Compound & Symmetry & System & Functional & Remark & Maximum zone-center phonon frequency (no LO-TO splitting) [1/cm] \\
\hline
HfPt2S2Se4 & P3m1 & - & r2SCAN+D3(BJ) & without LO-TO splitting & 323 \\
LaAg2Al2 & I4/mmm & +1.5% biaxial strain in the (110) plane & GGA-PBEsol & without LO-TO splitting & 327 \\
Y2Se3 & #164 & - & HSE12 & without LO-TO splitting & 208 \\
LaPdPt4 & #65 & - & MACE-MPA-0 (machine-learned potential) & without LO-TO splitting & 215 \\
Pb3Si2C3 & #42 & - & PET-MAD-S 1.6 (machine-learned potential) & without LO-TO splitting & 949 \\
SnCdSeTe & #31 & - & rVV10 & without LO-TO splitting & 117 \\
NiCuAs & #129 & - & SevenNet-l3i5 (machine-learned potential) & doubtful: it relaxed to a cell whose proportions differ from the given one's by over 8%; without LO-TO splitting & 260 \\
ZrNiSb & #186 & - & PET-OMat-S (machine-learned potential) & without LO-TO splitting & 206 \\
TiTaCu & #129 & at 6 GPa & SevenNet-l3i5 (machine-learned potential) & without LO-TO splitting & 259 \\
TiSe2 & #186 & -1.6% biaxial strain in the (0001) plane & optB88-vdW & without LO-TO splitting & 309 \\
NaCaHgSb & #216 & - & PET-OMAD-S (machine-learned potential) & without LO-TO splitting & 167 \\
PdNi2Sn4 & R-3m & at 16 GPa & MACE-MPA-0 (machine-learned potential) & without LO-TO splitting & 256 \\
AcAgOSe & #129 & - & r2SCAN+D3(BJ) & without LO-TO splitting & 430 \\
Cs3F2I & #164 & - & GGA-PBEsol & without LO-TO splitting & 190 \\
ZnCd3S3Se & #156 & at 1 GPa & r2SCAN+D4 & without LO-TO splitting & 315 \\
As2Sb2S3Se3 & #160 & - & rVV10 & without LO-TO splitting & 271 \\